DFT results

crystal  method  remark  result
the reaction HCHO* → HCO* + H* on Al-terminated γ-TiAl(110)  harmonic transition-state theory on RPBE//rev-vdW-DF2  -  decadic logarithm of the forward rate coefficient in s⁻¹ at 200 °C 5.1; decadic logarithm of the forward rate coefficient in s⁻¹ at 300 °C 6.5; decadic logarithm of the forward rate coefficient in s⁻¹ at 400 °C 7.5; log10 of the backward rate constant in site⁻¹ s⁻¹ at 300 °C and unit coverages 6.7; log10 of the probability of reaction per surface impingement from the gas at 300 °C -0.9
gas-phase electron-impact dissociative ionization Zr(SiCl<sub>3</sub>)Cl<sub>3</sub> + e⁻ → Cl⁺ + Zr(SiCl<sub>3</sub>)Cl<sub>2</sub> + 2e⁻  B2GP-PLYP-D3(BJ)//ωB97X-D3(BJ)  not checked against measurements  thermochemical threshold at 0 K 17.49 eV